At the r2SCAN+rVV10 level, wurtzite AlN co-doped with Be (12.5% of cation sites) and Sn (12.5% of cation sites) (fully relaxed, single Al36Be6Sn6N48 SQS, single domain) (remark: not checked against measurements) shows an elastic tensor component C11 of 370 GPa, an elastic tensor component C12 of 130 GPa, an elastic tensor component C13 of 107 GPa, an elastic tensor component C33 of 344 GPa and an elastic tensor component C44 of 108 GPa.
According to DFT (LDA), In-substituted wurtzite AlN (16.7% of all cation sites) with substitution limited to every second c-plane cation layer (Al40In8N48 supercell, cell relaxed to zero stress, no domain walls) (remark: not checked against measurements) has an elastic tensor component C11 of 354 GPa, an elastic tensor component C12 of 136 GPa, an elastic tensor component C13 of 110 GPa, an elastic tensor component C33 of 360 GPa and an elastic tensor component C44 of 97 GPa.
At the DFT-PBEsol level, polar orthorhombic (Pca21) HfO2 with uncompensated vacancies on 1.56% of the O sites ((111) film at -2% biaxial strain, Hf32O63 cell, single domain, axis 1 the long one and 3 along the polarization as counted from fluorite) (remark: not checked against measurements) shows an elastic tensor component C11 of 435 GPa, an elastic tensor component C22 of 407 GPa, an elastic tensor component C33 of 376 GPa, an elastic tensor component C23 of 139 GPa, an elastic tensor component C13 of 141 GPa and an elastic tensor component C12 of 185 GPa.
At the r2SCAN+rVV10 level, polar o-Hf0.5Zr0.5O2 with 3.12% of the cations replaced by Sr and 1.56% of the O sites left vacant as compensation (film orientation (001), biaxial strain +3%, alloy model: one Zr16Hf15SrO63 SQS, domain state: single, tensor axes: 1 = long axis, 3 = P direction from the fluorite reference) (remark: not checked against measurements) shows an elastic tensor component C11 of 111 GPa, an elastic tensor component C22 of 319 GPa, an elastic tensor component C33 of 315 GPa, an elastic tensor component C23 of 87 GPa, an elastic tensor component C13 of 26 GPa and an elastic tensor component C12 of 5 GPa.
According to DFT-PBEsol, wurtzite AlN co-doped with Ga (16.7% of cation sites) and Y (16.7% of cation sites) (fully relaxed, single Al32Ga8Y8N48 SQS, single domain) (remark: not checked against measurements) has an elastic tensor component C11 of 289 GPa, an elastic tensor component C12 of 134 GPa, an elastic tensor component C13 of 114 GPa, an elastic tensor component C33 of 271 GPa and an elastic tensor component C44 of 84 GPa.
According to DFT (r2SCAN), wurtzite ZnO co-doped with Na (4.17% of cation sites) and In (4.17% of cation sites) (fully relaxed, single Zn44Na2In2O48 SQS, single domain) (remark: not checked against measurements) has an elastic tensor component C11 of 198 GPa, an elastic tensor component C12 of 122 GPa, an elastic tensor component C13 of 108 GPa, an elastic tensor component C33 of 198 GPa and an elastic tensor component C44 of 36 GPa.
According to DFT-PBEsol, wz-Al0.67Sc0.33N with a cation-site B concentration of 16.7% ((0001) film, equibiaxial strain +1%, one SQS realization (Al24Sc16B8N48), single polarization domain) (remark: not checked against measurements) has an elastic tensor component C11 of 248 GPa, an elastic tensor component C12 of 132 GPa, an elastic tensor component C13 of 115 GPa, an elastic tensor component C33 of 162 GPa and an elastic tensor component C44 of 94 GPa.
According to r2SCAN+rVV10, wz-AlN with a cation-site Y concentration of 4.17% (fully relaxed, single Al46Y2N48 SQS, single domain) (remark: not checked against measurements) has an elastic tensor component C11 of 381 GPa, an elastic tensor component C12 of 140 GPa, an elastic tensor component C13 of 112 GPa, an elastic tensor component C33 of 355 GPa and an elastic tensor component C44 of 114 GPa.
At the DFT (LDA) level, polar orthorhombic (Pca21) Hf0.5Zr0.5O2 with Ti on 6.25% of the cation sites (film orientation (111), biaxial strain 0%, alloy model: one Hf15Zr15Ti2O64 SQS, domain state: single, tensor axes: 1 = long axis, 3 = P direction from the fluorite reference) (remark: not checked against measurements) shows an elastic tensor component C11 of 399 GPa, an elastic tensor component C22 of 401 GPa, an elastic tensor component C33 of 383 GPa, an elastic tensor component C23 of 132 GPa, an elastic tensor component C13 of 122 GPa and an elastic tensor component C12 of 160 GPa.
At the hybrid DFT (HSE06) level, wz-Al0.75Sc0.25N with a cation-site La concentration of 4.17% (fully relaxed, single Al34Sc12La2N48 SQS, single domain) (remark: not checked against measurements) shows an elastic tensor component C11 of 305 GPa, an elastic tensor component C12 of 141 GPa, an elastic tensor component C13 of 124 GPa, an elastic tensor component C33 of 249 GPa and an elastic tensor component C44 of 95 GPa.
According to DFT-PBEsol, wz-GaN with a cation-site B concentration of 2.08% (fully relaxed, single Ga47BN48 SQS, single domain) (remark: not checked against measurements) has an elastic tensor component C11 of 348 GPa, an elastic tensor component C12 of 129 GPa, an elastic tensor component C13 of 94 GPa, an elastic tensor component C33 of 387 GPa and an elastic tensor component C44 of 93 GPa.
At the r2SCAN+rVV10 level, polar o-Hf0.5Zr0.5O2 with 6.25% of the cations replaced by Be and 3.12% of the O sites left vacant as compensation (zero external stress, one Hf15Zr15Be2O62 SQS supercell, one domain, index 1 for the long axis and 3 for the polar axis, pointing along P relative to fluorite) (remark: not checked against measurements) shows an elastic tensor component C11 of 332 GPa, an elastic tensor component C22 of 380 GPa, an elastic tensor component C33 of 397 GPa, an elastic tensor component C23 of 132 GPa, an elastic tensor component C13 of 111 GPa and an elastic tensor component C12 of 131 GPa.